* [Zr(C6H5O3)(OH)3(H2O)] (solvent: water), distorted octahedral, singlet, ligand bound by 1 carbonyl O and 1 phenolic O; ligand, in any protonation state: maltolate: ωB97M-V/SMD//B3LYP-D4 with no outer waters Wiberg bond order from Zr to the ligand's phenolic O 0.53, Wiberg bond order from Zr to the ligand's carbonyl O 0.36, lowest Wiberg bond order from Zr to hydroxide 0.81, highest Wiberg bond order from Zr to hydroxide 0.85, Wiberg bond order from Zr to water 0.25